Simulation summary

With LDA, we obtain for HfRuRhAl (space group F-43m) an electronic DOS in a window of about ±0.2 eV centered on the Fermi energy of 0.080 states/eV per atom, a modulus of rigidity (Hill average) of 111.0 GPa, a Hill Young's modulus EH of 286.3 GPa, an elastic stiffness coefficient c11 of 386.9 GPa, an elastic stiffness coefficient c12 of 147.6 GPa and an elastic stiffness coefficient c44 of 105.5 GPa.
With MS2, we obtain for NbTe (space group P-6m2) an electronic DOS in a window of about ±0.2 eV centered on the Fermi energy of 0.644 states/eV per atom and a mean carrier speed at the Fermi energy of 4.682 10⁵ m/s.
With OFR2, we obtain for orthorhombic TiW2 (space group Cmmm, no. 65) an electronic DOS in a window of about ±0.2 eV centered on the Fermi energy of 1.133 states/eV per atom.
With r2SCAN, we obtain for hexagonal CuGe2La2Ni (space group P-6m2, no. 187) an electronic DOS in a window of about ±0.2 eV centered on the Fermi energy of 0.558 states/eV per atom, a ħω_p (directional average) of 3.018 eV, a free-carrier plasma energy in the ab plane of 3.651 eV, a Drude plasma frequency for light polarized along c of 0.821 eV, an orientationally averaged ρλ figure of merit of 26.97 10⁻¹⁶ Ω m² and an ab-plane ρ × λ of 18.51 10⁻¹⁶ Ω m².
With r2SCAN, we obtain for ZrTi2TaN4 (space group R3m) an electronic DOS in a window of about ±0.2 eV centered on the Fermi energy of 0.390 states/eV per atom.
With r2SCAN, we obtain for cubic Ti3W5 (space group Im-3m, no. 229) an electronic DOS in a window of about ±0.2 eV centered on the Fermi energy of 1.255 states/eV per atom.
Calculations on Hf3Cu (space group P4/mmm) (on the lattice of Hf3Pd) with HSE06 yield an electronic DOS in a window of about ±0.2 eV centered on the Fermi energy of 0.677 states/eV per atom and a mean carrier speed at the Fermi energy of 3.054 10⁵ m/s.
Calculations on HfTiAl6 (space group P-6m2) with HSE06 yield an electronic DOS in a window of about ±0.2 eV centered on the Fermi energy of 0.417 states/eV per atom.